Relaxed structures from a DFT study of Sn on Ga's site near the interface of amorphous HfO2 on amorphous InGaZnO4

They can include metastable forms and reference structures, such as a clean host or a free molecule. Learned potentials proposed many of the starting structures, and made any amorphous part.

A periodic cell (Ga39Hf80In40O320SnZn40, charge +1), relaxed in HSE06:
520
Lattice="11 11 0 -11 11 0 0 0 26.3517" pbc="T T T"
O 7.91 12.064 0.047
O -4.947 8.425 0.109
O 6.065 8.417 0.085
O -3.103 12.073 0.061
In -9.293 9.34 0.235
In 1.719 9.329 0.241
O 4.364 5.732 0.425
O 4.357 16.744 0.432
O -5.815 11.102 0.482
O 5.19 11.099 0.49
Ga 0.859 4.335 0.716
O -7.579 8.299 0.664
O 3.435 8.292 0.662
Ga 0.867 15.337 0.72
In -1.429 2.121 0.908
O -0.611 5.608 0.875
In -1.433 13.134 0.906
O -0.601 16.623 0.883
Zn -5.775 13.038 1.005
Zn 5.22 13.037 1.007
O 0.197 7.974 1.129
O 0.182 18.992 1.117
O -3.331 9.791 1.517
O 7.667 9.787 1.504
Zn -4.031 7.486 1.578
Zn 6.976 7.485 1.562
O -3.814 5.419 1.67
O -3.811 16.42 1.671
In -6.163 9.573 1.81
In 4.845 9.57 1.812
In -1.295 9.533 1.869
O -10.261 10.306 1.862
O 0.746 10.295 1.861
In -9.111 12.043 1.923
In 1.886 12.039 1.915
In -1.3 20.536 1.869
O 0.755 2.838 1.988
O 1.842 5.371 1.975
O 0.765 13.842 1.991
O 1.841 16.371 1.986
Zn -3.733 11.601 2.057
Zn 7.26 11.592 2.056
Ga -2 5.509 2.21
In 3.628 6.618 2.174
O -7.355 13.162 2.212
O 3.643 13.152 2.217
Ga -1.999 16.512 2.216
In 3.622 17.621 2.191
O -2.228 7.444 2.31
O -2.229 18.447 2.319
O -4.398 13.423 2.381
O 6.597 13.414 2.387
Ga 0.636 17.771 2.449
Ga 0.649 6.768 2.467
O -1.766 3.671 2.63
O -1.759 14.673 2.628
O -1.751 11.891 2.671
O 9.238 11.89 2.678
O 5.354 7.747 2.757
O -5.654 7.753 2.768
O -7.795 10.449 2.826
O 3.211 10.441 2.823
Zn 2.951 3.797 2.89
Zn 2.952 14.788 2.899
Zn -4.81 15.223 2.893
Zn 6.184 15.224 2.883
O 1.988 7.822 3.121
O 1.969 18.83 3.108
O -5.143 10.843 3.394
O 5.864 10.833 3.418
O 4.508 4.918 3.464
O 4.505 15.903 3.467
O -0.539 5.927 3.628
Ga -9.364 9.62 3.567
Ga 1.644 9.614 3.57
O -0.537 16.931 3.632
Zn -6.754 11.937 3.709
Zn 4.246 11.927 3.706
In 0.098 3.848 3.787
Zn -2.849 13.454 3.829
Zn 8.143 13.455 3.827
In 0.106 14.855 3.788
O -0.711 9.288 3.929
O -0.725 20.295 3.93
O -9.786 11.604 4.105
O 1.221 11.598 4.098
O -3.349 5.979 4.529
In -1.901 7.592 4.509
O -3.338 16.969 4.526
In -1.899 18.594 4.516
O 1.989 4.026 4.574
In -0.81 11.368 4.588
In 10.184 11.369 4.596
O 1.997 15.007 4.59
In 5.795 7.145 4.705
In -5.215 7.174 4.725
Ga -4.162 10.37 4.844
Ga 6.832 10.357 4.877
O 3.678 17.853 4.945
O 3.697 6.859 4.977
O -3.73 8.636 4.981
O 7.259 8.621 5.007
O -4.209 14.256 5.046
O 6.793 14.254 5.059
O -0.789 2.633 5.191
O -2.823 11.651 5.241
O -0.778 13.635 5.188
O 8.17 11.642 5.259
O -8.948 9.433 5.427
O 2.063 9.433 5.434
O -7.257 12.696 5.401
O 3.757 12.665 5.412
In 3.629 4.848 5.532
In 3.626 15.857 5.542
Ga -3.75 4.813 5.893
Ga -3.736 15.801 5.894
Ga -7.998 8.031 6.131
In -8.982 11.615 6.085
In 2.014 11.614 6.079
Zn -5.566 13.155 6.066
Zn 5.441 13.155 6.064
Ga 3.005 8.034 6.155
O -5.369 5.619 6.303
O -5.024 11.081 6.328
O -5.36 16.601 6.297
O 5.991 11.062 6.386
O -1.096 7.492 6.455
O -0.043 10.736 6.492
O -1.099 18.499 6.466
O -0.052 21.735 6.499
O -6.259 8.483 6.732
Zn 0.367 8.785 6.733
Zn 0.38 19.786 6.746
O 4.726 8.492 6.796
Ga -0.364 3.038 6.935
Ga -0.359 14.038 6.935
Ga -3.274 11.967 7.08
Ga 7.743 11.981 7.093
O 0.054 4.754 7.419
O -2.684 4.895 7.401
O 1.803 7.432 7.39
O 0.077 15.75 7.42
O -2.667 15.884 7.398
O 1.811 18.423 7.371
O 3.28 4.494 7.541
Ga -6.13 10.153 7.476
Ga 4.857 10.162 7.511
O 0.994 1.91 7.605
Ga -1.25 6.087 7.581
O 1.002 12.905 7.602
O 3.296 15.508 7.56
Ga -1.23 17.074 7.572
Zn 5.539 6.948 7.71
Zn -5.442 6.977 7.719
O -7.872 10.718 7.701
O 3.119 10.732 7.722
O -4.53 13.238 7.711
O 6.469 13.246 7.717
O -1.807 2.162 7.768
O -1.806 13.161 7.757
Zn 1.729 5.595 8.056
O -2.563 10.592 8.079
O 8.434 10.603 8.108
Zn 1.744 16.609 8.078
In -0.63 11.38 8.418
In 10.399 11.374 8.43
O -3.819 7.295 8.698
O 7.163 7.254 8.694
O 0.56 9.531 8.836
O 0.599 20.524 8.831
In -3.184 3.469 8.929
In -3.195 14.446 8.924
O -5.267 10.418 9.048
O 5.697 10.434 9.131
Zn 2.02 2.245 9.172
Ga 4.189 4.516 9.223
O 4.481 6.416 9.233
In 7.634 9.133 9.238
Ga 2.312 10.002 9.233
Zn 2.037 13.255 9.151
Ga 4.201 15.557 9.245
O -0.773 6.653 9.328
In -3.46 9.204 9.276
Ga -8.627 10.001 9.253
O 4.512 17.448 9.255
O -0.757 17.654 9.319
Zn 5.51 12.492 9.439
Zn -5.5 12.394 9.457
O -7.078 13.681 9.554
O 3.929 13.705 9.56
O -7.371 8.913 10.014
O 3.562 8.878 10.001
O -4.907 15.46 9.976
O 6.104 15.486 9.992
Ga -0.078 19.3 10.049
O 2.361 5.354 10.074
Ga -0.127 8.309 10.059
O 2.396 16.408 10.09
O 2.214 11.443 10.323
O -8.848 11.463 10.288
O -3.818 12.954 10.289
O 7.192 12.969 10.284
O -0.884 11.897 10.385
O 10.106 11.889 10.389
In 6.306 6.54 10.548
In -4.677 6.606 10.548
Ga 3.104 7.069 10.513
Ga 3.163 18.143 10.539
O -1.997 3.958 10.628
O -1.738 9.013 10.598
O -1.988 14.954 10.601
O -1.7 19.991 10.586
Ga -1.385 5.684 10.794
Ga -1.392 16.683 10.776
O 1.371 13.765 10.928
O 1.35 2.739 10.961
O 6.544 8.719 11.047
O 1.368 7.872 11.054
O -4.528 8.783 11.09
Ga -6.093 9.853 11.11
Sn 4.939 9.872 11.092
O 1.398 18.893 11.072
O -5.976 11.683 11.311
In -2.646 11.689 11.37
In 8.361 11.709 11.384
O 5.06 11.803 11.388
Ga 1.687 4.4 11.629
O -2.835 6.433 11.616
Zn -10.349 11.609 11.563
Zn 0.659 11.602 11.559
In -7.626 12.859 11.587
In 3.347 12.927 11.597
Ga 1.684 15.436 11.611
O -2.839 17.43 11.604
Zn -4.25 14.345 11.703
Zn 6.8 14.384 11.697
O 4.499 6.741 11.805
O -0.002 5.215 11.91
O -6.455 6.746 11.864
O -0.008 16.223 11.892
O 3.458 3.94 12.177
O 3.457 14.968 12.163
In -1.127 3.261 12.507
In -2.426 8.447 12.536
In -1.144 14.25 12.477
In -2.38 19.459 12.531
O 0.303 9.944 12.566
O 0.254 20.935 12.557
O -6.761 9.434 12.797
Ga 4.43 5.277 12.886
O 4.348 9.453 12.924
O 7.907 10.498 12.946
O -3.08 13.178 12.894
O 7.947 13.192 12.896
Ga 4.462 16.252 12.897
Ga 1.04 8.311 12.953
O -2.903 10.511 12.997
Ga 1.051 19.318 12.954
O -4.849 15.557 13.117
O -0.229 1.559 13.188
O -0.237 12.56 13.168
O 6.175 15.537 13.15
O -8.378 12.031 13.332
O 2.618 12.029 13.312
O -0.621 7.488 13.362
O 2.012 17.698 13.447
O -0.606 18.48 13.351
O 2.019 6.721 13.451
Zn -5.469 8.292 13.515
O 1.133 3.914 13.612
O 1.133 14.903 13.583
Zn -3.253 5.809 13.729
Zn -3.253 16.793 13.701
O -3.772 7.647 13.837
O 7.308 7.651 13.848
Zn 5.667 8.447 13.842
Zn -0.744 10.721 13.937
O -1.614 4.631 14
Zn 10.34 10.722 13.989
O -1.609 15.615 13.978
Hf 0.241 5.744 14.144
Hf 0.228 16.725 14.128
Zn -7.729 10.337 14.156
Zn 3.21 10.364 14.198
Hf 1.414 2.127 14.485
Hf 1.402 13.121 14.481
Hf -3.599 11.979 14.622
Hf 7.374 11.969 14.601
O 4.28 5.588 14.712
O 1.868 8.879 14.738
O 4.267 16.537 14.723
O 1.843 19.864 14.73
O -5.375 13.273 15.08
O 5.625 13.262 15.073
Hf 3.019 7.202 15.296
O -6.287 8.23 15.341
O 8.937 10.896 15.311
Hf 2.989 18.151 15.264
O -2.069 10.883 15.373
Hf 5.662 15.24 15.41
Hf -5.351 15.253 15.398
O 4.743 8.277 15.518
O -10.364 11.314 15.529
O 0.625 11.315 15.496
O -3.65 16.147 15.628
O -3.661 5.197 15.674
O -4.937 10.843 15.722
O 6.057 10.822 15.716
O -2.588 13.352 15.713
O 8.393 13.358 15.714
O 1.657 5.722 15.815
O 2.854 13.636 15.844
O 1.651 16.676 15.818
O 0.057 2.783 15.941
O -0.794 6.003 15.925
O -8.155 13.625 15.871
O 0.061 13.789 15.931
O -0.793 16.999 15.909
O -7.688 10.753 16.065
O 3.252 10.811 16.087
Hf -1.822 4.273 16.194
Hf -1.814 15.263 16.185
Hf -6.487 12.262 16.535
Hf 4.509 12.263 16.541
Hf -1.063 1.161 16.552
Hf -1.033 12.147 16.56
Hf -9.691 9.724 16.708
Hf 1.293 9.756 16.731
Hf -5.148 9.044 16.793
O 7.543 7.824 16.93
O -3.484 8.03 16.941
Hf 6.005 9.112 17.008
O -0.197 8.256 17.131
O 2.405 18.865 17.13
O -0.192 19.249 17.12
O 2.403 7.872 17.162
O -5.611 15.322 17.338
O 5.383 15.297 17.342
Hf 0.6 6.413 17.445
Hf 0.6 17.401 17.439
Hf 1.737 3.321 17.517
Hf 1.766 14.349 17.491
O -0.128 4.324 17.672
O -0.109 15.337 17.658
O -0.536 10.602 17.796
O 10.347 10.582 17.778
O -5.897 7.422 17.925
O -2.698 4.606 17.962
O -5.164 12.489 18.041
O 5.874 12.501 18.034
O -2.683 15.615 17.954
O 5.168 7.503 18.052
Hf -1.957 8.747 18.142
Hf -1.984 19.678 18.126
Hf -4.249 6.111 18.161
Hf -4.23 17.106 18.165
O -1.703 1.933 18.307
O 7.563 10.091 18.288
O -1.674 12.96 18.296
O -7.55 13.283 18.283
O 3.479 13.279 18.257
O -8.799 10.258 18.365
O 2.18 10.257 18.394
O -5.922 9.944 18.506
O 4.937 10.036 18.547
O -3.063 10.384 18.545
O 2.092 5.135 18.553
O 2.108 16.147 18.55
O 0.99 1.931 18.675
O 1.036 12.992 18.679
Hf -7.45 8.5 19.018
Hf 3.523 8.523 19.038
O -2.872 7.185 19.215
Hf -5.788 14.23 19.159
Hf 5.227 14.225 19.164
Hf -1.196 3.731 19.301
O -0.415 6.161 19.318
Hf -1.167 14.737 19.295
O -0.408 17.152 19.325
O -2.857 18.163 19.26
Hf -1.317 11.387 19.645
O -5.152 5.289 19.706
O 1.662 7.774 19.71
Hf -4.686 11.262 19.746
Hf 6.288 11.259 19.701
Hf 9.839 11.391 19.65
Hf -8.423 11.826 19.707
Hf 2.565 11.842 19.689
O -5.17 16.288 19.718
O 1.678 18.762 19.688
O -0.996 20.087 19.906
O -1.013 9.027 19.96
O -4.173 13.504 20.174
O 6.841 13.516 20.196
Hf 1.367 5.774 20.37
O -6.44 12.271 20.381
O 4.563 12.289 20.374
Hf 1.378 16.759 20.367
O -2.359 4.752 20.538
O -2.359 15.731 20.535
O -7.976 9.914 20.606
O 2.977 9.935 20.641
O -10.393 11.167 20.649
O 0.527 11.185 20.632
O 0.4 4.043 20.715
O -6.734 7.592 20.659
O 4.249 7.62 20.696
O 8.147 11.052 20.695
O -1.28 13.171 20.743
O 0.409 15.037 20.727
O -1.247 2.148 20.757
O -6.826 14.829 20.802
O 4.169 14.839 20.795
Hf -1.746 6.657 20.92
O -2.894 11.169 20.91
Hf -1.742 17.616 20.943
Hf 0.802 9.137 21.047
Hf 0.815 20.102 21.033
O -5.006 9.923 21.437
O 6.003 9.954 21.447
O -8.716 13.022 21.381
O 2.279 13.004 21.385
Hf 4.669 5.727 21.591
Hf 4.657 16.728 21.597
O 0.15 7.03 21.75
Hf -3.497 14.553 21.747
O 0.158 18.043 21.738
Hf -3.498 3.583 21.76
Hf 0.405 2.27 21.891
O -3.068 7.828 21.871
Hf 0.386 13.22 21.868
O -3.053 18.825 21.862
O 2.537 5.922 21.978
O 2.535 16.931 21.983
O -4.506 5.24 22.292
Hf -6.801 9.229 22.257
Hf 4.189 9.233 22.262
Hf 7.915 9.778 22.329
Hf -6.872 13.338 22.328
Hf 4.125 13.337 22.325
O -4.489 16.23 22.287
Hf -3.089 9.779 22.385
O -0.907 20.579 22.534
O 2.081 8.684 22.612
O -0.922 9.563 22.574
O 2.092 19.685 22.594
O -6.963 11.23 22.848
O 4.045 11.237 22.85
O -2.069 5.622 22.855
O -4.842 13.43 22.894
O 6.161 13.44 22.901
O -2.056 16.624 22.86
O -5.916 7.402 23.095
O 5.101 7.403 23.103
O -2.274 2.899 23.221
O 4.15 4.291 23.212
O -2.289 13.891 23.231
O 4.142 15.291 23.215
Hf 1.532 6.957 23.439
Hf 1.536 17.966 23.448
O 0.611 0.836 23.457
O 0.414 3.414 23.539
O 0.611 11.815 23.459
O 0.396 14.381 23.526
Hf -3.757 6.743 23.569
Hf -3.757 17.747 23.567
O -2.487 11.122 24.013
O 8.514 11.142 23.951
O -3.75 8.781 24.108
O 7.272 8.797 24.072
Hf -1.313 4.424 24.337
Hf 10.393 10.427 24.347
O -7.744 13.121 24.303
O 3.254 13.117 24.302
Hf -1.305 15.406 24.331
Hf -0.599 10.418 24.375
O -7.036 9.278 24.506
O 3.97 9.279 24.504
O 0.09 6.028 24.586
O -4.879 11.322 24.589
O 6.123 11.328 24.595
Hf -3.672 12.99 24.57
Hf 7.342 12.986 24.558
O 0.09 17.024 24.578
O 2.954 6.345 24.69
O 2.951 17.352 24.696
O -5.115 5.866 24.894
O 0.618 8.639 24.898
Hf -6.874 11.247 24.875
Hf 4.128 11.249 24.875
O -5.109 16.858 24.89
O 0.619 19.64 24.879
Hf 1.201 2.062 25.013
Hf 1.201 13.066 25.003
Hf 3.985 4.362 25.173
O -2.504 6.375 25.247
Hf 3.986 15.369 25.178
Hf -6.427 7.437 25.321
Hf 4.574 7.429 25.31
O -2.51 17.387 25.25
O -2.788 3.624 25.551
O -2.776 14.622 25.563
Hf -3.716 10.032 25.785
Hf 7.285 10.025 25.767
O -5.452 14.095 25.753
O 5.538 14.104 25.766
Hf -0.841 18.285 25.842
O -0.2 0.79 25.914
O -0.282 3.327 25.937
Hf -0.84 7.281 25.857
O -1.694 9.251 25.888
O -0.198 11.804 25.925
O -0.274 14.339 25.937
O -1.695 20.259 25.858
O 2.241 3.698 26.004
O 2.244 14.7 26.002
O -8.62 11.39 26.127
O 2.383 11.382 26.127
Zn -4.177 4.803 26.23
Zn -4.17 15.806 26.229
